Calculated properties

[DFT (r2SCAN)] ZnPt2In (Pmm2), on the lattice of MgPt2In: nearest-neighbor distance averaged over all atoms = 2.762 Å, ⟨dNN⟩ (Zn site, 12-fold coordination) = 2.890 Å
[DFT (r2SCAN)] Mo2W7 (P-3m1), on the lattice of Ti2W7: nearest-neighbor distance averaged over all atoms = 2.728 Å, ⟨dNN⟩ (Mo site, 14-fold coordination) = 2.920 Å
[DFT (r2SCAN)] CdSn (Pm-3m, cubic), on the lattice of InSn: nearest-neighbor distance averaged over all atoms = 3.274 Å, ⟨dNN⟩ (Cd site, 8-fold coordination) = 3.274 Å
[DFT (r2SCAN)] hexagonal Ga2S3, -2% biaxial strain in the (0001) plane (remark: doubtful: two programs disagree under PBEsol): nearest-neighbor distance averaged over all atoms = 2.241 Å, shortest Ga–neighbor distance in the first coordination shell = 2.194 Å, longest Ga–X distance (X = first-shell neighbor) = 2.331 Å